NdBi2O4I (P4/mmm, No. 123), substitutional F impurity at the O site, at the chemical potential limit most favorable to the defect by r²SCAN with HSE06 band edges (remark: further charges may be stable) → formation energy with the Fermi level at midgap -0.39 eV
In6S7 (P21/m), Se on S's site, site 2e at 0.24 0.25 0.23, in the growth that favours it most by r²SCAN with HSE06 band edges (remark: further charges may be stable) → formation energy with the Fermi level at midgap 0.05 eV